When MgSc2Zn (P4mm) is calculated with r²SCAN, the lattice parameter along the a axis is 3.155 Å and the lattice constant c is 8.463 Å.

When In3GaSe4 (R3m) is calculated with HSE06+D3(BJ), the theoretical largest E_g near the Fermi energy is 1.125 eV and the theoretical energy gap between occupied and unoccupied states is 1.125 eV.

When Ta3ZnC2 (P6_3/mmc, hexagonal) is calculated with r2SCAN+SOC, the DOS within ~0.4 eV of E_F is 0.371 states/eV per atom.

We ran r2SCAN+D3(BJ)-ATM on the (010) AgZnInSe3 surface (Cm, monoclinic) (6.2 Å thick layer) and found that its CBM depth below vacuum is 4.2 eV.

When CdBeHg2Te4 (I-42m, tetragonal) is calculated with B3LYP, the theoretical bandgap is 1.2 eV.

We ran GGA-PBEsol on PdPt3Te3Se5 (R3) and found that its formation energy from the elements is -0.3 eV per atom.

When Ge at the Si position (Ge_Si) (5-fold site) in YIrSi3 (I4mm, tetragonal) (sublattice concentration 1/15) is calculated with HSE, the substitution energy E_sub is 0.3 eV.

We ran PBEsol+DMFT on the (001) TiW2 surface (I4/mmm, tetragonal) (9.5 Å thick layer) and found that its maximum long-time d-shell magnetic moment in the paramagnetic phase is 0.097 μ_B, its maximum instantaneous local moment of a d shell is 1.585 μ_B and its m*/m_band is 1.021.

We ran LDA on the (10-10) ScCu3Ga2 surface (P6_3/mmc, hexagonal) (7.2 Å thick layer) and found that its workfunction is 4.6 eV.

When InAlS2 (C2) is calculated with GGA-PBEsol, the average volume per atom is 26 A^3/atom.

When a neutral Sb vacancy (V_Sb) (site 2 of 3) in Ga3AsSb2 (Pmm2, orthorhombic) (24-atom supercell) is calculated with LDA (remark: doubtful), the net spin magnetic moment per cell is 0.001 μ_B and the max. atomic spin moment m_s is 0.000 μ_B.

We ran MACE-MPA-0 (machine-learned potential) on HfPdNiAl (P-3m1, trigonal) (remark: without LO-TO splitting) and found that its ω_max(Γ) is 340 cm⁻¹.

When Cl substituting for S (next to 3 In and 1 Rh) in RhIn2S4 (Imma) (1 in 16) is calculated with GGA-PBEsol, the substitution energy E_sub is -0.2 eV.

We ran GGA-PBEsol on NaCoF3 (Cmcm, orthorhombic) and found that its DOS within ~0.2 eV of E_F is 0.968 states/eV per atom, its spin polarization near the Fermi level is -100 % and its max. atomic spin moment m_s is 2.611 μ_B. As measured, NaCoF3 (Pnma) has an ordered moment of 3.4 μB (for Co, 4.2 K).

We ran HSE on the (010) RuSeTe surface (P2_1/c, monoclinic) (12.3 Å thick layer) and found that its theoretical smallest direct gap is 1.199 eV.

We ran PET-OMat-S (machine-learned potential) on V2CoRu (P4/mmm, tetragonal) and found that its average volume per atom is 13 A^3/atom.